Simulation summary

formula & system & functional & remark & result \\
\hline
normal-density SiO$_{2}$ continuous random network generated by bond switching & one H2 molecule, at rest in the lowest-energy site of one cell, centered 2.99 Å from the nearest atom of the pristine glass, shortest contact H–O 2.64 Å & r²SCAN+rVV10 & the glass is a bond-switching model & harmonic wavenumber of the guest with the glass held still (highest mode) 4350 cm-1; harmonic wavenumber of the guest with the glass held still (2nd highest mode) 240 cm-1; harmonic wavenumber of the guest with the glass held still (3rd highest mode) 230 cm-1; harmonic wavenumber of the guest with the glass held still (4th highest mode) 210 cm-1; harmonic wavenumber of the guest with the glass held still (5th highest mode) 170 cm-1; harmonic wavenumber of the guest with the glass held still (6th highest mode) 130 cm-1 \\
a-C:H network whose H atomic fraction is 36% (represented by C$_{96}$H$_{54}$) & one CH4 molecule, guest at the transition state in a single cell's bottleneck, centred 1.52 Å from the closest atom of the undisturbed network, shortest nonbonded contact H···H = 1.38 Å & r²SCAN+rVV10 & the glass is a bond-switching model & harmonic wavenumber of the guest with the glass held still (7th highest mode) 1400 cm-1; harmonic wavenumber of the guest with the glass held still (8th highest mode) 1360 cm-1; harmonic wavenumber of the guest with the glass held still (9th highest mode) 1330 cm-1; harmonic wavenumber of the guest with the glass held still (10th highest mode) 730 cm-1; harmonic wavenumber of the guest with the glass held still (11th highest mode) 640 cm-1; harmonic wavenumber of the guest with the glass held still (12th highest mode) 560 cm-1 \\
amorphous phosphosilicate with a 1:8 phosphorus-to-silicon atom ratio (represented by Si$_{32}$P$_{4}$O$_{74}$) & one H2O molecule, transition state, bottleneck of one cell, ring atoms: 6 Si, 1 P and 7 O, center to nearest atom of unperturbed glass: 2.32 Å, shortest contact: 2.05 Å for H–O & r²SCAN+rVV10 & the glass is a bond-switching model; one of the path's saddles is unconfirmed, so the barrier may be too low & harmonic wavenumber of the guest with the glass held still (highest mode) 3860 cm-1; harmonic wavenumber of the guest with the glass held still (2nd highest mode) 3760 cm-1; harmonic wavenumber of the guest with the glass held still (3rd highest mode) 1620 cm-1; harmonic wavenumber of the guest with the glass held still (4th highest mode) 440 cm-1; harmonic wavenumber of the guest with the glass held still (5th highest mode) 290 cm-1; harmonic wavenumber of the guest with the glass held still (6th highest mode) 260 cm-1 \\
porous organosilicate glass (SiCOH) with a CH3:Si ratio of 2:3 (Si$_{27}$C$_{18}$O$_{45}$H$_{54}$ model) & one Ar atom, transition-state structure in one cell's limiting constriction, whose centre lies 3.16 Å from the nearest atom of the undistorted network, shortest contact 3.19 Å from guest Ar to host H & r²SCAN+rVV10 & the glass is a bond-switching model; the top is approximate, as no saddle converged & harmonic wavenumber of the guest with the glass held still (highest mode) 30 cm-1; harmonic wavenumber of the guest with the glass held still (2nd highest mode) 20 cm-1 \\
amorphous-phase Si$_{4}$O$_{5}$N$_{2}$ & one CH4 molecule, at rest in the lowest-energy site of one cell, centered 2.84 Å from the nearest atom of the pristine glass, shortest contact H–O 2.54 Å & r²SCAN+rVV10 & a learned potential made the glass & harmonic wavenumber of the guest with the glass held still (highest mode) 3190 cm-1; harmonic wavenumber of the guest with the glass held still (2nd highest mode) 3160 cm-1; harmonic wavenumber of the guest with the glass held still (3rd highest mode) 3150 cm-1; harmonic wavenumber of the guest with the glass held still (4th highest mode) 3030 cm-1; harmonic wavenumber of the guest with the glass held still (5th highest mode) 1550 cm-1; harmonic wavenumber of the guest with the glass held still (6th highest mode) 1530 cm-1 \\
amorphous silicon oxycarbide with 9% C and no H (modelled as Si42C10O64) & one N2 molecule, at one cell's lowest site, centred 3.45 Å from the nearest atom of the undisturbed glass, closest contact N to O 3.27 Å, at rest & r²SCAN+rVV10 & the glass is a bond-switching model; for the intact gas, which may also react with the glass & harmonic wavenumber of the guest with the glass held still (highest mode) 2490 cm-1; harmonic wavenumber of the guest with the glass held still (2nd highest mode) 100 cm-1; harmonic wavenumber of the guest with the glass held still (3rd highest mode) 80 cm-1; harmonic wavenumber of the guest with the glass held still (4th highest mode) 60 cm-1; harmonic wavenumber of the guest with the glass held still (5th highest mode) 50 cm-1 \\